Calculated properties

Ta₃Nb₂CrC₆ (tantalum niobium chromium carbide) (P3m1), Fe_{Cr}, 1 out of 4 by r²SCAN → N(E) within ~0.4 eV of EF 0.320 states/eV per atom, DOS spin polarization near EF -5.11 %, net spin magnetisation per cell 9.416 μ_B, largest atomic spin magnetic moment 2.777 μ_B
W₂B₃ (tungsten boride) (Imm2) by rev-vdW-DF2 → N(E) within ~0.2 eV of EF 0.261 states/eV per atom
Al₂Ge₂O₇ (C2/c) by r²SCAN → computed band-gap energy 4.35 eV
Pd₃Ni₅Ge₄ (palladium nickel germanide) (Pm), Cu_{Pd} (site 1 of 3), 1 out of 6 by HSE06 → substitution energy 0.95 eV
Zn₂CdTe₃ (zinc cadmium telluride) (Cmc2₁), (100)-oriented surface, thickness t = 13.1 Å by GGA-PBEsol → computed band-gap energy 1.70 eV
PbSe (lead selenide) (P6₃/mmc) by BLYP → computed band-gap energy 0.00 eV [experimental value: PbSe (Fm-3m): band gap 0.28 eV (300 K)]
Cu₂MnGeS₄ (I4̄2m), Cd_{Cu}, 1 out of 8 by GGA-PBEsol → N(E) within ~0.4 eV of EF 0.156 states/eV per atom, DOS spin polarization near EF -55.52 %, net spin magnetisation per cell 19 μ_B, largest atomic spin magnetic moment 3.902 μ_B
Fe₄Pd₅ intermetallic (I4/mmm), (100)-oriented surface, thickness t = 8.0 Å by HSE06 → net magnetic moment μ 1.65 μB/atom
NbRh intermetallic (P4/mmm), Pb_{Nb}, 1 out of 16 by r2SCAN+rVV10 → N(E) within ~0.4 eV of EF 0.769 states/eV per atom
Sr₂ZnGa₄Al₃ intermetallic (P4̄m2), neutral V_{Sr}, 30 atoms per supercell, pure elements as reference by PET-OMat-S (machine-learned potential) → E_f 2.70 eV
HfCuZn (P31m), Pd substituting for Cu (next to 6 Hf and 3 Zn), 1 in 9 by HSE06 → N(E) within ~0.4 eV of EF 0.462 states/eV per atom
KGaSe2 (C2/c) by r²SCAN (remark: doubtful) → electron effective mass m* 0.97 m_0
Fe₁₀Si (iron silicide), slab model of the (100) surface, roughly 10 Å in thickness, outermost Fe sites occupied by Ni by HSE06 → net magnetic moment μ 2.38 μB/atom
CoPS (P21/c), (010) surface, 10.7 Å film by r2SCAN+rVV10 → surface energy σ 1.82 J/m2
Nb₃B₂ (niobium boride) (P4/mbm), (101)-oriented surface, thickness t = 7.2 Å by HISS (remark: doubtful: it includes the strain energy of another functional's geometry) → surface energy σ 3.81 J/m2
Ni₂Ag₂In₅Bi intermetallic (P3m1), Ga_{In} (6-fold site), 1 out of 15 by MS-PBEl (remark: doubtful: it includes the strain energy of another functional's geometry) → substitution energy -0.23 eV